Relaxed structures from a DFT study of Ti substituting for Al at the coincidence interface of RuAl(110) with Ti-terminated TiN(111)

They can include metastable forms and reference structures, such as a clean host or a free molecule. Learned potentials proposed many of the starting structures, and made any amorphous part.

A periodic cell (Al77N63Ru78Ti85), relaxed in r2SCAN with the first 68 atoms held:
303
Lattice="-2.9827 8.4365 0 -17.8964 -4.2182 0 0.049 0.2962 22.4024" pbc="T T T"
N -12.57 -0.913 18.349
N -15.535 -0.338 18.343
N -14.607 4.693 18.337
N -14.542 -3.151 18.364
N -17.485 -2.55 18.403
N -9.612 -1.518 18.416
N -18.515 0.248 18.357
N -7.617 0.705 18.439
N -10.617 1.309 18.4
N -13.598 1.882 18.378
N -16.556 2.457 18.387
N -19.497 3.048 18.406
N -8.658 3.514 18.415
N -11.647 4.104 18.364
N -3.623 5.074 18.389
N -6.622 5.694 18.447
N -4.571 7.875 18.431
N -4.587 0.071 18.464
N -2.596 2.283 18.455
N -5.631 2.909 18.454
N -9.627 6.313 18.472
Ti -12.896 -2.577 19.523
Ti -15.791 -1.997 19.533
Ti -11.995 2.434 19.497
Ti -0.883 2.808 19.515
Ti -14.958 3.036 19.514
Ti -12.997 5.222 19.54
Ti -4.922 6.165 19.546
Ti -7.98 -0.923 19.558
Ti -10.929 -0.317 19.562
Ti -13.887 0.222 19.587
Ti -2.849 0.608 19.623
Ti -16.855 0.752 19.596
Ti -5.904 1.201 19.615
Ti -8.972 1.828 19.593
Ti -3.946 3.429 19.582
Ti -17.883 3.623 19.553
Ti -7.011 4.033 19.61
Ti -10.038 4.619 19.611
Ti -1.94 5.539 19.564
Ti -7.95 6.827 19.589
Ti -2.895 8.449 19.572
Ru -15.34 4.634 21.64
Ru -18.453 4.808 21.649
Ru -12.335 0.42 21.672
Ru -9.36 0.365 21.673
Ru -15.378 0.53 21.69
Ru -18.414 0.641 21.697
Ru -0.652 0.641 21.748
Ru -12.19 4.625 21.726
Ru -3.452 4.836 21.716
Ru -6.486 0.363 21.788
Ru -9.165 4.659 21.817
Ru -6.302 4.822 21.774
Al -10.859 -1.746 21.929
Al -13.932 -1.593 21.899
Al -17.003 -1.483 21.92
Ru -3.638 0.549 21.852
Al -13.752 2.548 21.922
Al -10.732 2.527 21.921
Al -16.845 2.63 21.941
Al -7.798 2.546 21.99
Al -4.996 2.647 22.024
Al -2.088 2.718 21.974
Al -19.919 2.755 21.967
Al -10.791 6.669 22.092
Al -4.99 6.977 22.1
Al -7.888 6.814 22.215
Al -16.955 -3.951 1.534
Ru -15.447 -1.88 1.532
Ru -12.423 -1.934 1.525
Al -16.935 0.247 1.509
Al -13.909 0.188 1.493
Al -10.906 0.157 1.509
Ru -15.397 2.309 1.537
Ru -12.381 2.274 1.549
Al -16.916 4.436 1.491
Al -13.889 4.382 1.504
Al -2.031 4.485 1.544
Ru -9.429 -1.96 1.601
Ru -18.444 -1.839 1.586
Al -7.957 0.175 1.601
Al -2.046 0.271 1.623
Ru -9.414 2.28 1.599
Ru -6.463 2.313 1.645
Ru -18.426 2.363 1.556
Ru -3.511 2.357 1.632
Al -10.883 4.367 1.597
Al -4.969 4.453 1.62
Ru -3.513 6.6 1.632
Al -5.016 0.22 1.677
Al -7.902 4.407 1.663
Ru -9.44 6.495 1.734
Ru -6.461 6.567 1.74
Al -13.923 -1.901 3.644
Ru -18.419 0.23 3.65
Ru -15.421 0.213 3.61
Ru -12.417 0.196 3.612
Al -16.916 2.326 3.646
Al -13.902 2.309 3.639
Ru -18.404 4.438 3.635
Ru -15.412 4.419 3.622
Al -16.919 -1.887 3.677
Al -10.936 -1.912 3.683
Ru -9.442 0.197 3.674
Ru -6.476 0.206 3.745
Ru -0.511 0.235 3.691
Al -19.908 2.338 3.701
Al -10.924 2.308 3.704
Al -2.009 2.334 3.741
Ru -12.426 4.41 3.662
Ru -9.441 4.416 3.733
Ru -3.491 4.446 3.706
Ru -3.494 0.226 3.753
Al -7.953 2.316 3.761
Al -4.98 2.327 3.778
Ru -6.456 4.435 3.752
Al -10.954 6.527 3.778
Al -7.957 6.541 3.837
Al -4.964 6.554 3.808
Al -16.919 0.203 5.71
Al -13.922 0.209 5.674
Al -10.932 0.226 5.733
Ru -15.417 2.321 5.74
Al -16.905 4.422 5.737
Al -13.923 4.442 5.747
Ru -18.392 -1.913 5.82
Ru -15.409 -1.912 5.762
Ru -12.424 -1.893 5.766
Ru -9.457 -1.878 5.836
Al -7.964 0.228 5.827
Al -1.982 0.206 5.835
Ru -18.414 2.304 5.783
Ru -12.444 2.336 5.776
Ru -9.455 2.345 5.846
Al -19.882 4.424 5.772
Al -10.962 4.444 5.806
Al -2.003 4.408 5.785
Al -4.98 0.217 5.867
Ru -6.472 2.332 5.893
Ru -3.485 2.309 5.879
Al -7.969 4.444 5.853
Al -4.967 4.429 5.853
Ru -6.464 6.542 5.906
Ru -3.464 6.527 5.867
Ru -9.467 6.555 5.897
Al -13.874 -1.908 7.837
Ru -15.414 0.168 7.778
Ru -12.446 0.259 7.781
Ti -16.931 2.287 7.841
Al -13.978 2.345 7.845
Al -16.869 -1.948 7.892
Al -10.934 -1.846 7.911
Ru -18.399 0.136 7.877
Ru -0.458 0.154 7.929
Ru -9.469 0.281 7.909
Al -11 2.387 7.912
Ru -18.382 4.408 7.888
Ru -15.408 4.452 7.869
Ru -12.472 4.474 7.914
Ru -6.479 0.249 7.986
Ru -3.461 0.187 7.981
Al -1.965 2.249 7.981
Al -19.864 2.268 7.971
Al -4.969 2.314 8.024
Al -7.995 2.373 8.007
Ru -6.487 4.442 7.969
Ru -3.46 4.387 7.954
Ru -9.501 4.479 7.956
Al -4.952 6.504 8.008
Al -10.977 6.596 8.002
Al -7.979 6.56 8.021
Al -13.945 0.235 9.71
Al -16.848 0.074 9.816
Al -11.041 0.383 9.82
Al -16.835 4.397 9.895
Al -14.031 4.506 9.932
Al -1.85 0.093 9.998
Al -4.925 0.202 10.019
Al -7.993 0.359 9.986
Al -19.754 4.33 9.953
Al -1.93 4.287 9.958
Al -4.994 4.417 9.973
Al -11.105 4.521 9.993
Al -8.085 4.5 9.992
Ru -15.21 -1.942 10.06
Ru -12.362 -1.747 10.127
Ru -15.526 2.233 10.149
Ru -12.673 2.39 10.098
Ru -18.206 -2.026 10.164
Ru -9.49 -1.75 10.242
Ru -18.399 2.204 10.206
Ru -9.645 2.424 10.187
Ru -3.424 6.403 10.222
Ru -6.46 6.517 10.226
Ru -9.502 6.627 10.242
Ru -3.39 2.235 10.269
Ru -6.497 2.415 10.274
Ti -12.952 -2.586 12.297
Ti -16.007 -1.993 12.291
Ti -13.884 0.226 12.331
Ti -11.799 2.436 12.306
Ti -1.046 2.822 12.344
Ti -14.824 3.022 12.312
Ti -17.888 3.625 12.337
Ti -12.865 5.228 12.325
Ti -4.984 6.302 12.321
Ti -7.951 6.832 12.329
Ti -7.925 -1.065 12.352
Ti -10.875 -0.46 12.356
Ti -3.064 0.613 12.383
Ti -16.915 0.893 12.368
Ti -5.957 1.195 12.393
Ti -8.839 1.832 12.374
Ti -3.955 3.43 12.363
Ti -6.879 4.018 12.401
Ti -9.842 4.62 12.417
Ti -2.004 5.734 12.357
Ti -3.058 8.463 12.406
N -12.209 0.741 13.443
N -11.238 -2.086 13.476
N -14.267 -1.453 13.451
N -17.266 -0.82 13.483
N -9.242 0.135 13.498
N -1.37 1.168 13.513
N -15.214 1.36 13.47
N -18.214 1.98 13.528
N -10.189 2.951 13.549
N -13.178 3.54 13.5
N -2.34 4.007 13.51
N -16.205 4.145 13.463
N -5.282 4.597 13.528
N -19.242 4.772 13.462
N -8.239 5.172 13.537
N -11.219 5.746 13.515
N -6.284 -0.47 13.566
N -4.312 1.768 13.552
N -7.23 2.362 13.577
N -3.324 6.806 13.562
N -6.303 7.392 13.574
Ti -14.588 -3.135 14.643
Ti -17.565 -2.521 14.688
Ti -9.573 -1.545 14.702
Ti -12.572 -0.932 14.675
Ti -15.573 -0.323 14.669
Ti -18.567 0.301 14.701
Ti -7.613 0.676 14.743
Ti -10.57 1.274 14.69
Ti -13.541 1.861 14.658
Ti -2.644 2.296 14.722
Ti -16.533 2.489 14.679
Ti -19.524 3.114 14.709
Ti -11.565 4.093 14.725
Ti -14.566 4.7 14.677
Ti -3.641 5.132 14.719
Ti -6.616 5.709 14.726
Ti -9.577 6.296 14.732
Ti -4.632 7.931 14.749
Ti -4.642 0.084 14.771
Ti -5.607 2.892 14.76
Ti -8.572 3.498 14.766
N -12.906 -2.606 15.908
N -15.883 -2.005 15.922
N -10.921 -0.392 15.934
N -13.902 0.206 15.91
N -16.88 0.806 15.928
N -11.911 2.413 15.934
N -14.894 3.013 15.916
N -17.873 3.625 15.932
N -12.909 5.235 15.937
N -7.933 -0.99 15.98
N -2.972 0.623 15.994
N -5.949 1.224 16.008
N -8.928 1.82 15.978
N -0.977 2.822 15.955
N -3.964 3.43 15.984
N -6.943 4.042 16
N -9.925 4.641 15.981
N -1.971 5.636 15.958
N -4.958 6.248 15.989
N -7.935 6.849 16.006
N -2.964 8.451 15.961
Ti -14.213 -1.466 17.145
Ti -13.266 3.557 17.15
Ti -11.24 -2.057 17.172
Ti -17.205 -0.876 17.168
Ti -6.282 -0.45 17.241
Ti -9.281 0.164 17.214
Ti -12.26 0.759 17.183
Ti -1.291 1.14 17.229
Ti -15.221 1.345 17.19
Ti -18.197 1.921 17.198
Ti -7.27 2.356 17.241
Ti -10.272 2.962 17.19
Ti -2.312 3.941 17.208
Ti -16.231 4.162 17.156
Ti -5.304 4.564 17.238
Ti -19.194 4.759 17.193
Ti -11.268 5.78 17.224
Ti -3.27 6.754 17.214
Ti -6.265 7.377 17.247
Ti -4.268 1.754 17.272
Ti -8.296 5.193 17.258

A periodic cell (Al77N63Ru78Ti85), relaxed in r2SCAN with the first 68 atoms held:
303
Lattice="-2.9827 8.4365 0 -17.8964 -4.2182 0 0.049 0.2962 22.4024" pbc="T T T"
N -12.57 -0.913 18.349
N -15.535 -0.338 18.343
N -14.607 4.693 18.337
N -14.542 -3.151 18.364
N -17.485 -2.55 18.403
N -9.612 -1.518 18.416
N -18.515 0.248 18.357
N -7.617 0.705 18.439
N -10.617 1.309 18.4
N -13.598 1.882 18.378
N -16.556 2.457 18.387
N -19.497 3.048 18.406
N -8.658 3.514 18.415
N -11.647 4.104 18.364
N -3.623 5.074 18.389
N -6.622 5.694 18.447
N -4.571 7.875 18.431
N -4.587 0.071 18.464
N -2.596 2.283 18.455
N -5.631 2.909 18.454
N -9.627 6.313 18.472
Ti -12.896 -2.577 19.523
Ti -15.791 -1.997 19.533
Ti -11.995 2.434 19.497
Ti -0.883 2.808 19.515
Ti -14.958 3.036 19.514
Ti -12.997 5.222 19.54
Ti -4.922 6.165 19.546
Ti -7.98 -0.923 19.558
Ti -10.929 -0.317 19.562
Ti -13.887 0.222 19.587
Ti -2.849 0.608 19.623
Ti -16.855 0.752 19.596
Ti -5.904 1.201 19.615
Ti -8.972 1.828 19.593
Ti -3.946 3.429 19.582
Ti -17.883 3.623 19.553
Ti -7.011 4.033 19.61
Ti -10.038 4.619 19.611
Ti -1.94 5.539 19.564
Ti -7.95 6.827 19.589
Ti -2.895 8.449 19.572
Ru -15.34 4.634 21.64
Ru -18.453 4.808 21.649
Ru -12.335 0.42 21.672
Ru -9.36 0.365 21.673
Ru -15.378 0.53 21.69
Ru -18.414 0.641 21.697
Ru -0.652 0.641 21.748
Ru -12.19 4.625 21.726
Ru -3.452 4.836 21.716
Ru -6.486 0.363 21.788
Ru -9.165 4.659 21.817
Ru -6.302 4.822 21.774
Al -10.859 -1.746 21.929
Al -13.932 -1.593 21.899
Al -17.003 -1.483 21.92
Ru -3.638 0.549 21.852
Al -13.752 2.548 21.922
Al -10.732 2.527 21.921
Al -16.845 2.63 21.941
Al -7.798 2.546 21.99
Al -4.996 2.647 22.024
Al -2.088 2.718 21.974
Al -19.919 2.755 21.967
Al -10.791 6.669 22.092
Al -4.99 6.977 22.1
Al -7.888 6.814 22.215
Al -16.955 -3.953 1.532
Ru -15.451 -1.881 1.527
Ru -12.425 -1.936 1.522
Al -16.937 0.246 1.506
Al -13.91 0.187 1.492
Al -10.908 0.156 1.512
Ru -15.399 2.308 1.541
Al -16.918 4.434 1.488
Al -13.89 4.38 1.506
Al -2.032 4.483 1.543
Ru -9.429 -1.963 1.598
Ru -18.445 -1.842 1.586
Al -7.958 0.173 1.602
Al -2.046 0.268 1.624
Ru -12.385 2.272 1.554
Ru -9.415 2.277 1.598
Ru -6.463 2.311 1.645
Ru -18.427 2.361 1.56
Ru -3.511 2.355 1.633
Al -10.885 4.365 1.599
Al -4.968 4.452 1.622
Ru -3.509 6.599 1.638
Al -5.015 0.219 1.675
Al -7.902 4.404 1.663
Ru -9.437 6.494 1.728
Ru -6.46 6.566 1.74
Al -13.939 -1.906 3.625
Ru -18.421 0.222 3.645
Ru -15.426 0.208 3.603
Ru -12.422 0.191 3.617
Ru -18.407 4.435 3.63
Ru -15.416 4.419 3.622
Al -16.921 -1.892 3.677
Al -10.938 -1.917 3.668
Ru -9.444 0.19 3.679
Ru -6.474 0.204 3.743
Ru -0.511 0.229 3.693
Al -19.895 2.333 3.721
Al -16.918 2.32 3.66
Al -13.918 2.305 3.657
Al -10.927 2.304 3.703
Al -2.01 2.329 3.741
Ru -12.43 4.407 3.668
Ru -9.441 4.411 3.732
Ru -3.488 4.444 3.709
Ru -3.494 0.222 3.754
Al -7.954 2.311 3.762
Al -4.98 2.325 3.779
Ru -6.456 4.431 3.752
Al -10.94 6.522 3.758
Al -7.958 6.535 3.836
Al -4.965 6.549 3.809
Ru -12.439 -1.899 5.745
Al -16.921 0.194 5.705
Al -13.937 0.21 5.673
Al -10.936 0.217 5.736
Al -16.915 4.413 5.731
Ru -18.395 -1.923 5.82
Ru -15.411 -1.916 5.756
Ru -9.445 -1.885 5.816
Al -7.955 0.228 5.822
Al -1.984 0.199 5.834
Ru -18.403 2.297 5.803
Ru -15.433 2.314 5.761
Ru -12.445 2.332 5.78
Ru -9.459 2.333 5.847
Al -19.876 4.414 5.773
Al -13.935 4.433 5.754
Al -10.955 4.434 5.805
Al -1.994 4.408 5.79
Al -4.982 0.212 5.869
Ru -6.47 2.329 5.892
Ru -3.483 2.306 5.88
Al -7.971 4.436 5.854
Al -4.968 4.423 5.851
Ru -9.469 6.549 5.897
Ru -6.463 6.537 5.906
Ru -3.466 6.521 5.868
Al -13.893 -1.911 7.83
Ru -15.425 0.175 7.777
Ru -12.459 0.267 7.782
Al -16.859 -1.963 7.891
Ti -10.932 -1.856 7.861
Ru -18.381 0.139 7.877
Ru -0.46 0.148 7.926
Ru -9.453 0.284 7.909
Al -16.929 2.277 7.892
Al -13.997 2.343 7.852
Al -10.99 2.372 7.915
Ru -18.375 4.386 7.882
Ru -15.438 4.42 7.868
Ru -12.464 4.452 7.918
Ru -6.482 0.245 7.988
Ru -3.458 0.189 7.979
Al -19.855 2.259 7.97
Al -4.971 2.311 8.024
Al -1.952 2.258 7.981
Al -7.982 2.382 8.008
Ru -6.484 4.445 7.971
Ru -3.462 4.383 7.952
Ru -9.503 4.473 7.958
Al -4.949 6.503 8.007
Al -10.97 6.586 8.004
Al -7.977 6.56 8.022
Al -13.953 0.224 9.71
Al -16.849 0.056 9.82
Al -11.043 0.364 9.818
Al -19.749 4.32 9.942
Al -1.922 4.286 9.95
Al -16.844 4.387 9.899
Al -14.039 4.497 9.926
Al -1.852 0.087 9.997
Al -4.923 0.2 10.018
Al -7.985 0.357 9.995
Al -4.992 4.416 9.974
Al -11.099 4.509 10.002
Al -8.087 4.494 9.993
Ru -15.212 -1.951 10.063
Ru -12.375 -1.768 10.129
Ru -15.538 2.212 10.144
Ru -12.675 2.382 10.094
Ru -18.206 -2.04 10.168
Ru -9.472 -1.757 10.25
Ru -18.385 2.2 10.199
Ru -9.647 2.408 10.185
Ru -3.423 6.4 10.218
Ru -6.46 6.513 10.226
Ru -9.5 6.623 10.248
Ru -3.388 2.236 10.267
Ru -6.496 2.415 10.276
Ti -12.951 -2.583 12.305
Ti -16.004 -1.987 12.295
Ti -13.89 0.231 12.331
Ti -11.798 2.437 12.303
Ti -1.044 2.826 12.343
Ti -14.824 3.023 12.304
Ti -17.895 3.628 12.337
Ti -12.869 5.229 12.325
Ti -2.001 5.736 12.349
Ti -4.983 6.304 12.32
Ti -7.949 6.833 12.331
Ti -7.921 -1.063 12.36
Ti -10.869 -0.454 12.356
Ti -3.063 0.616 12.382
Ti -16.916 0.895 12.368
Ti -5.955 1.197 12.394
Ti -8.836 1.835 12.376
Ti -3.953 3.432 12.363
Ti -6.878 4.02 12.402
Ti -9.843 4.624 12.421
Ti -3.06 8.467 12.401
N -12.21 0.743 13.441
N -16.26 -3.662 13.461
N -11.237 -2.084 13.478
N -14.269 -1.45 13.453
N -17.266 -0.817 13.484
N -9.24 0.138 13.5
N -1.369 1.17 13.513
N -15.216 1.364 13.47
N -18.215 1.983 13.526
N -10.189 2.952 13.549
N -13.179 3.541 13.499
N -2.339 4.009 13.508
N -16.207 4.149 13.462
N -5.28 4.598 13.528
N -8.238 5.173 13.538
N -11.22 5.747 13.518
N -6.284 -0.469 13.568
N -4.31 1.77 13.552
N -7.228 2.364 13.578
N -3.323 6.808 13.558
N -6.302 7.393 13.573
Ti -14.588 -3.132 14.645
Ti -17.564 -2.519 14.688
Ti -9.574 -1.544 14.702
Ti -12.573 -0.929 14.674
Ti -15.573 -0.321 14.67
Ti -18.567 0.303 14.701
Ti -7.613 0.678 14.745
Ti -10.568 1.276 14.69
Ti -13.54 1.864 14.658
Ti -2.643 2.298 14.722
Ti -16.533 2.493 14.678
Ti -19.525 3.116 14.708
Ti -11.566 4.094 14.724
Ti -14.567 4.699 14.674
Ti -3.639 5.135 14.717
Ti -6.615 5.711 14.727
Ti -9.576 6.296 14.735
Ti -4.632 7.932 14.748
Ti -4.64 0.085 14.772
Ti -5.606 2.894 14.76
Ti -8.571 3.499 14.767
N -12.906 -2.605 15.908
N -15.884 -2.003 15.923
N -10.921 -0.39 15.935
N -13.902 0.207 15.91
N -16.881 0.808 15.928
N -11.912 2.414 15.934
N -14.894 3.014 15.915
N -17.874 3.626 15.932
N -12.909 5.236 15.937
N -7.933 -0.99 15.981
N -2.971 0.624 15.993
N -5.948 1.225 16.008
N -8.928 1.821 15.979
N -0.977 2.823 15.955
N -3.963 3.431 15.983
N -6.943 4.043 16
N -9.925 4.642 15.982
N -1.971 5.638 15.958
N -4.956 6.249 15.988
N -7.934 6.849 16.006
N -2.964 8.452 15.961
Ti -14.213 -1.465 17.145
Ti -13.266 3.557 17.149
Ti -11.24 -2.057 17.171
Ti -17.206 -0.875 17.168
Ti -6.282 -0.45 17.241
Ti -9.281 0.164 17.214
Ti -12.26 0.759 17.183
Ti -1.291 1.14 17.228
Ti -15.222 1.346 17.189
Ti -18.197 1.922 17.198
Ti -7.271 2.356 17.242
Ti -10.272 2.962 17.19
Ti -2.313 3.941 17.208
Ti -16.231 4.163 17.156
Ti -5.303 4.565 17.238
Ti -19.194 4.759 17.194
Ti -11.268 5.78 17.224
Ti -3.269 6.755 17.214
Ti -6.265 7.377 17.247
Ti -4.267 1.754 17.272
Ti -8.296 5.193 17.259

A periodic cell (Al77N63Ru78Ti85), relaxed in r2SCAN with the first 68 atoms held:
303
Lattice="-2.9827 8.4365 0 -17.8964 -4.2182 0 0.049 0.2962 22.4024" pbc="T T T"
N -12.57 -0.913 18.349
N -15.535 -0.338 18.343
N -14.607 4.693 18.337
N -14.542 -3.151 18.364
N -17.485 -2.55 18.403
N -9.612 -1.518 18.416
N -18.515 0.248 18.357
N -7.617 0.705 18.439
N -10.617 1.309 18.4
N -13.598 1.882 18.378
N -16.556 2.457 18.387
N -19.497 3.048 18.406
N -8.658 3.514 18.415
N -11.647 4.104 18.364
N -3.623 5.074 18.389
N -6.622 5.694 18.447
N -4.571 7.875 18.431
N -4.587 0.071 18.464
N -2.596 2.283 18.455
N -5.631 2.909 18.454
N -9.627 6.313 18.472
Ti -12.896 -2.577 19.523
Ti -15.791 -1.997 19.533
Ti -11.995 2.434 19.497
Ti -0.883 2.808 19.515
Ti -14.958 3.036 19.514
Ti -12.997 5.222 19.54
Ti -4.922 6.165 19.546
Ti -7.98 -0.923 19.558
Ti -10.929 -0.317 19.562
Ti -13.887 0.222 19.587
Ti -2.849 0.608 19.623
Ti -16.855 0.752 19.596
Ti -5.904 1.201 19.615
Ti -8.972 1.828 19.593
Ti -3.946 3.429 19.582
Ti -17.883 3.623 19.553
Ti -7.011 4.033 19.61
Ti -10.038 4.619 19.611
Ti -1.94 5.539 19.564
Ti -7.95 6.827 19.589
Ti -2.895 8.449 19.572
Ru -15.34 4.634 21.64
Ru -18.453 4.808 21.649
Ru -12.335 0.42 21.672
Ru -9.36 0.365 21.673
Ru -15.378 0.53 21.69
Ru -18.414 0.641 21.697
Ru -0.652 0.641 21.748
Ru -12.19 4.625 21.726
Ru -3.452 4.836 21.716
Ru -6.486 0.363 21.788
Ru -9.165 4.659 21.817
Ru -6.302 4.822 21.774
Al -10.859 -1.746 21.929
Al -13.932 -1.593 21.899
Al -17.003 -1.483 21.92
Ru -3.638 0.549 21.852
Al -13.752 2.548 21.922
Al -10.732 2.527 21.921
Al -16.845 2.63 21.941
Al -7.798 2.546 21.99
Al -4.996 2.647 22.024
Al -2.088 2.718 21.974
Al -19.919 2.755 21.967
Al -10.791 6.669 22.092
Al -4.99 6.977 22.1
Al -7.888 6.814 22.215
Al -16.953 -3.949 1.533
Ru -15.447 -1.877 1.533
Ru -12.424 -1.933 1.526
Al -16.935 0.248 1.506
Al -13.908 0.19 1.493
Al -10.908 0.16 1.512
Ru -15.401 2.311 1.535
Al -16.919 4.438 1.487
Al -13.889 4.383 1.504
Al -2.031 4.487 1.543
Ru -9.429 -1.959 1.601
Ru -18.443 -1.838 1.586
Al -7.957 0.177 1.603
Al -2.045 0.272 1.623
Ru -12.385 2.274 1.55
Ru -9.413 2.282 1.595
Ru -6.459 2.315 1.64
Ru -18.425 2.364 1.56
Ru -3.51 2.359 1.633
Al -10.884 4.369 1.6
Al -4.965 4.457 1.62
Ru -3.507 6.603 1.638
Al -5.015 0.221 1.677
Al -7.9 4.409 1.661
Ru -9.44 6.497 1.734
Ru -6.459 6.57 1.739
Al -13.923 -1.898 3.644
Ru -18.418 0.229 3.644
Ru -15.423 0.212 3.606
Ru -12.418 0.203 3.619
Al -13.93 2.311 3.638
Ru -18.403 4.443 3.632
Ru -15.415 4.424 3.615
Al -16.919 -1.886 3.678
Al -10.935 -1.909 3.683
Ru -9.442 0.202 3.679
Ru -6.475 0.208 3.745
Ru -0.508 0.236 3.692
Al -19.892 2.341 3.722
Al -16.915 2.327 3.659
Al -10.924 2.31 3.689
Al -7.937 2.319 3.741
Al -2.008 2.336 3.74
Ru -12.431 4.408 3.665
Ru -9.438 4.416 3.733
Ru -6.451 4.439 3.748
Ru -3.486 4.451 3.709
Ru -3.492 0.229 3.753
Al -4.979 2.33 3.779
Al -10.955 6.53 3.777
Al -7.956 6.543 3.836
Al -4.962 6.557 3.808
Al -16.919 0.204 5.704
Al -13.931 0.215 5.676
Al -10.931 0.236 5.745
Al -16.903 4.429 5.734
Al -13.942 4.45 5.743
Ru -18.391 -1.914 5.819
Ru -15.409 -1.907 5.759
Ru -12.427 -1.881 5.766
Ru -9.459 -1.875 5.84
Al -7.961 0.227 5.831
Al -1.98 0.208 5.833
Ru -18.397 2.308 5.803
Ru -15.425 2.321 5.76
Ru -12.454 2.347 5.758
Ru -9.44 2.352 5.823
Al -19.875 4.423 5.771
Al -1.99 4.417 5.79
Al -10.958 4.457 5.799
Al -7.956 4.453 5.848
Al -4.977 0.221 5.868
Ru -6.472 2.335 5.894
Ru -3.479 2.315 5.879
Al -4.969 4.431 5.852
Ru -6.458 6.548 5.904
Ru -3.465 6.529 5.868
Ru -9.462 6.557 5.897
Al -13.896 -1.915 7.835
Ru -15.423 0.188 7.776
Ru -12.458 0.248 7.792
Al -16.856 -1.952 7.889
Al -10.957 -1.848 7.908
Ru -18.375 0.154 7.875
Ru -0.458 0.158 7.926
Ru -9.462 0.26 7.92
Al -16.918 2.301 7.891
Al -13.981 2.347 7.851
Ti -10.993 2.398 7.853
Ru -18.377 4.395 7.879
Ru -15.419 4.442 7.87
Ru -12.483 4.488 7.907
Ru -3.45 0.202 7.98
Ru -6.476 0.254 7.987
Al -19.854 2.268 7.97
Al -4.965 2.321 8.025
Al -1.945 2.272 7.979
Al -7.995 2.369 8.006
Ru -6.488 4.445 7.97
Ru -3.459 4.392 7.951
Ru -9.486 4.496 7.956
Al -4.95 6.509 8.006
Al -10.965 6.593 8.005
Al -7.963 6.58 8.02
Al -13.958 0.24 9.712
Al -16.846 0.073 9.817
Al -11.047 0.394 9.838
Al -19.748 4.332 9.942
Al -1.917 4.295 9.947
Al -16.842 4.404 9.89
Al -14.044 4.513 9.933
Al -1.847 0.098 9.997
Al -4.92 0.208 10.018
Al -7.981 0.361 9.994
Al -4.992 4.422 9.971
Al -11.108 4.518 9.992
Al -8.077 4.506 9.997
Ru -15.214 -1.937 10.065
Ru -12.365 -1.742 10.127
Ru -15.538 2.231 10.145
Ru -12.687 2.402 10.108
Ru -18.2 -2.026 10.166
Ru -9.494 -1.743 10.241
Ru -18.386 2.213 10.199
Ru -9.627 2.428 10.194
Ru -3.423 6.408 10.217
Ru -6.456 6.523 10.225
Ru -9.499 6.629 10.241
Ru -3.381 2.244 10.267
Ru -6.493 2.419 10.276
Ti -12.954 -2.585 12.299
Ti -16.008 -1.991 12.293
Ti -13.888 0.227 12.331
Ti -11.796 2.432 12.309
Ti -1.046 2.823 12.343
Ti -14.829 3.022 12.309
Ti -17.893 3.626 12.333
Ti -12.864 5.221 12.321
Ti -2.002 5.734 12.35
Ti -4.983 6.302 12.319
Ti -7.951 6.831 12.327
Ti -7.927 -1.069 12.354
Ti -10.872 -0.464 12.362
Ti -3.064 0.614 12.382
Ti -16.917 0.89 12.369
Ti -5.958 1.192 12.393
Ti -8.84 1.827 12.384
Ti -3.955 3.43 12.361
Ti -6.882 4.015 12.401
Ti -9.839 4.617 12.416
Ti -3.059 8.464 12.401
N -12.211 0.738 13.444
N -11.239 -2.09 13.477
N -14.268 -1.454 13.452
N -17.267 -0.82 13.485
N -9.242 0.133 13.501
N -1.371 1.168 13.512
N -15.216 1.36 13.47
N -18.215 1.98 13.526
N -13.179 3.537 13.5
N -2.341 4.007 13.508
N -16.208 4.146 13.462
N -5.282 4.596 13.526
N -19.243 4.772 13.461
N -8.238 5.171 13.538
N -11.219 5.742 13.515
N -6.284 -0.472 13.566
N -4.313 1.768 13.55
N -7.23 2.36 13.579
N -10.189 2.95 13.551
N -3.324 6.806 13.558
N -6.303 7.391 13.573
Ti -14.588 -3.136 14.643
Ti -17.565 -2.522 14.687
Ti -9.573 -1.548 14.702
Ti -12.574 -0.934 14.675
Ti -15.574 -0.323 14.669
Ti -18.569 0.3 14.701
Ti -7.614 0.673 14.745
Ti -10.57 1.272 14.694
Ti -13.542 1.86 14.659
Ti -2.644 2.296 14.722
Ti -16.535 2.489 14.679
Ti -19.525 3.114 14.707
Ti -11.565 4.091 14.726
Ti -14.567 4.698 14.674
Ti -3.641 5.133 14.717
Ti -6.616 5.709 14.726
Ti -9.576 6.294 14.732
Ti -4.633 7.93 14.748
Ti -4.642 0.083 14.771
Ti -5.607 2.892 14.759
Ti -8.572 3.496 14.767
N -12.906 -2.607 15.909
N -15.884 -2.005 15.923
N -10.921 -0.393 15.936
N -13.903 0.205 15.91
N -16.881 0.806 15.928
N -11.912 2.412 15.935
N -14.895 3.012 15.916
N -17.875 3.624 15.932
N -12.91 5.233 15.937
N -7.933 -0.992 15.981
N -2.972 0.623 15.993
N -5.948 1.224 16.008
N -8.928 1.819 15.98
N -0.978 2.822 15.955
N -3.964 3.43 15.983
N -6.943 4.041 16
N -9.925 4.641 15.981
N -1.971 5.636 15.957
N -4.957 6.248 15.988
N -7.935 6.848 16.006
N -2.965 8.451 15.96
Ti -14.213 -1.466 17.145
Ti -13.266 3.556 17.15
Ti -11.241 -2.058 17.172
Ti -17.206 -0.876 17.168
Ti -6.282 -0.451 17.241
Ti -9.281 0.164 17.215
Ti -12.261 0.758 17.184
Ti -1.291 1.14 17.228
Ti -15.222 1.345 17.19
Ti -18.198 1.921 17.198
Ti -7.27 2.355 17.241
Ti -10.272 2.962 17.191
Ti -2.313 3.94 17.208
Ti -16.231 4.162 17.155
Ti -5.304 4.564 17.237
Ti -19.194 4.758 17.193
Ti -11.268 5.78 17.224
Ti -3.27 6.754 17.214
Ti -6.265 7.377 17.247
Ti -4.267 1.753 17.272
Ti -8.296 5.193 17.259
